DFT results

K2LaAtO6 in Fm-3m by HSE06 => calculated least direct gap 2.45 eV, calculated band gap with spin-orbit coupling 2.48 eV, calculated least direct gap with spin-orbit coupling 2.51 eV
V$_{3}$Te$_{4}$ in C2/m, No. 12 by r2SCAN => interband ε2 (3 eV) 11, interband ε2 (5 eV) 8.9